{"formula": "ZrTiTe4", "sg": "P2/m", "case": "Ru substituting for Ti, 1 in 4", "xc": "r2SCAN+rVV10+SOC", "mean density of states in a window of roughly ±0.4 eV centred on EF [states/eV per atom]": 0.353}
{"formula": "KTiS2", "sg": "#160", "case": "(11-20)-oriented surface, 5.3 Å thick", "xc": "r2SCAN", "surface energy σ [J m-2]": 0.37}
{"formula": "Pt3Ni4Al7", "sg": "#123", "xc": "N12", "E_form [eV per atom]": -0.80}
{"formula": "SiP", "sg": "R-3m", "case": "sheet, 3 layers", "xc": "rVV10", "E_vac − E_CBM [eV]": 4.34}
{"formula": "lithium niobite (LiNbO2)", "case": "Pt_{Nb} defect, 1/8 substitution", "xc": "r2SCAN-L", "remark": "doubtful: it includes the strain energy of another functional's geometry", "energy of substitution [eV]": 6.42}
{"formula": "Sr5Ga2Bi", "sg": "#140", "case": "Sn_{Ga} defect (site 2 of 2), doped with 25% tin", "xc": "MGGAC", "mean density of states in a window of roughly ±0.4 eV centred on EF [states/eV per atom]": 0.648}
{"formula": "GaAlSe2", "case": "sheet", "xc": "r2SCAN", "length of lattice vector a [Å]": 3.760, "height difference Δz between the highest and lowest atoms [Å]": 4.791}
{"formula": "In3Al2B3P8", "sg": "#16", "xc": "DD-RSH-CAM", "calculated VBM–CBM gap [eV]": 1.13}
{"formula": "Hf2Mo3Cr", "sg": "#166", "case": "neutral Cr_{Mo} defect, periodic cell with 24 atoms", "xc": "r2SCAN", "average outward relaxation of the first-neighbor shell around the defect [Å]": -0.045, "maximum change in position of a host atom [Å]": 0.051}
{"formula": "Mg4SnGeO8", "sg": "#8", "xc": "r2SCAN", "remark": "doubtful", "directional harmonic mean hole mass ⟨1/mh*⟩⁻¹ [m₀]": 2.086}
{"formula": "RuSn3Pb5", "sg": "#38", "xc": "MACE-MPA-0 (machine-learned potential)", "VRH shear modulus G [GPa]": 9.01, "polycrystalline Young's modulus (Hill) [GPa]": 25.34, "maximum zone-centre vibrational frequency of the computational cell [cm⁻¹]": 136.8, "polycrystalline Poisson's ratio ν (Hill average)": 0.406, "vL (polycrystal) [km/s]": 2.400, "transverse elastic wave velocity in the polycrystal [km/s]": 0.955}
{"formula": "ordered Sn0.5Ge0.125Si0.375", "sg": "#160", "case": "neutral V_{Si} defect (next to 4 Si), periodic cell with 32 atoms", "xc": "PBEsol", "remark": "doubtful: the average over energy may be far from the value at the Fermi level itself, and can even change the other way", "mean density of states in a window of roughly ±0.4 eV centred on EF [states/eV per atom]": 0.247}
{"formula": "RuFeP4", "sg": "P2/m", "case": "(110) surface, 9.7 Å film", "xc": "HSE06", "remark": "doubtful: it includes the strain energy of another functional's geometry", "surface energy σ [J m-2]": 1.87}
{"formula": "Pd7SnP2Te2", "sg": "#139", "case": "Cl_{Te} defect, 1/4 substitution", "xc": "LDA", "remark": "doubtful: the average over energy may be far from the value at the Fermi level itself, and can even change the other way", "mean density of states in a window of roughly ±0.4 eV centred on EF [states/eV per atom]": 0.401}
{"formula": "Ta5Mo", "sg": "P4/mmm", "case": "neutral Ta vacancy (site 1 of 3), 24-atom cell", "xc": "PBEsol", "mean density of states in a window of roughly ±0.4 eV centred on EF [states/eV per atom]": 1.125}
{"formula": "Ag3ZnIn3", "sg": "#194", "xc": "PET-OMAD-S (machine-learned potential)", "remark": "doubtful: the cell is unstable against strain in DFT", "K0 [GPa]": 69}